Computed values

With r2SCAN+rVV10, we obtain for BiCrTe2 (R-3m, no. 166) a bismuth 6s occupation number per atom of 2.0, a band center ε_6s − EF of occupied Bi states of -10.88 eV, a bismuth 6p occupation number per atom of 2.9, a band center ε_6p − EF of occupied Bi states of -2.47 eV, a chromium 3d occupation number per atom of 4.9 and a band center ε_3d − EF of occupied Cr states of -2.45 eV.